Formula, System, Functional, Remark, Total EI cross section (10 eV) [Å²], Total EI cross section (12 eV) [Å²], Total EI cross section (15 eV) [Å²], Total EI cross section (20 eV) [Å²], Total EI cross section (30 eV) [Å²], Total EI cross section (50 eV) [Å²]
gaseous Ge(SMe)4, name: tetrakis(methanethiolato)germane, binary-encounter-Bethe (BEB) theory on G0W0 levels//ωB97X-D3(BJ), not checked against measurements, 0.738, 2.95, 7.21, 15.0, 25.3, 32.2